Calculated properties

## hexagonal GaInO3 (space group P63/mmc, no. 194)
PBEsol results
E_f: -1.83 eV atom⁻¹

## PbSnSSe (space group Pm, no. 6), 2/2 SL
MS2 results
remark: doubtful: it includes the strain energy of another functional's geometry
E_f: -0.44 eV atom⁻¹

## chalcopyrite copper gallium diselenide
BLYP results
remark: doubtful: it includes the strain energy of another functional's geometry
E_f: -0.50 eV atom⁻¹
lab value: formation enthalpy -316.6 kJ/mol

## PtNi4GeSi2 (space group Pmm2, no. 25), 1/1 SL
PBEsol results
remark: doubtful: it includes the strain energy of another functional's geometry
E_f: -0.34 eV atom⁻¹

## Ni2Pd2SeSTe2 (space group P3m1, no. 156), 2/2 SL
PBE+D2 results
remark: doubtful: it includes the strain energy of another functional's geometry
E_f: -0.17 eV atom⁻¹

## Be4CuMg intermetallic (space group F-43m, no. 216)
SCAN results
remark: doubtful: it includes the strain energy of another functional's geometry
E_f: -0.05 eV atom⁻¹

## scandium vanadium aluminum arsenide (ScVAlAs) (space group Pmn21, no. 31)
PET-OMAD-S (machine-learned potential) results
E_f: -0.46 eV atom⁻¹

## ThGeTe (space group I4/mmm)
SevenNet-0 (machine-learned potential) results
E_f: -1.03 eV atom⁻¹

## La2Br3Cl3 (space group P-6, no. 174), 1/1 SL
r2SCAN results
E_f: -2.62 eV atom⁻¹

## magnesium zinc oxide (MgZnO2) (space group P3m1, no. 156)
PBEsol results
E_f: -2.10 eV atom⁻¹

## cadmium zinc oxide (CdZnO2) (space group P-4m2, no. 115)
BLYP results
remark: doubtful: it includes the strain energy of another functional's geometry
E_f: -1.27 eV atom⁻¹

## Ga2Al2SbAs3 (space group P3m1, no. 156), 4/4 SL
PBEsol results
E_f: -0.27 eV atom⁻¹

## manganese cobalt nickel silicide (Mn2CoNiSi2) (space group P-6m2, no. 187), 1/1 SL
PBEsol results
E_f: -0.49 eV atom⁻¹

## GaInNAs (space group Pmm2, no. 25)
PBE+D3 results
remark: doubtful: it includes the strain energy of another functional's geometry
E_f: 0.00 eV atom⁻¹

## PtPdTi2GeSi (space group P-4m2, no. 115), 2/2 SL
BLYP results
remark: doubtful: it includes the strain energy of another functional's geometry
E_f: -0.74 eV atom⁻¹

## Zn2PI (space group P3m1, no. 156)
PET-OMat-S+D3(BJ) (machine-learned potential) results
E_f: -0.34 eV atom⁻¹